DFT results

Within HSE06, Pt on Si's site in 4H-SiC (P63mc) (4H polytype, charge +1, spin 1/2, on the hexagonal site of Si, about Cs symmetry, nucleus: Si with 4 C at 1.86 to 1.88 Å, 3.15 Å from the atom with the most spin) (remark: the isotropic part lacks core polarization) is found to have a smallest-magnitude principal value of the ²⁹Si hyperfine tensor of 11.3 MHz, a middle principal silicon-29 HFC value by magnitude of 13.5 MHz and a largest-magnitude principal value of the ²⁹Si hyperfine tensor of 13.9 MHz.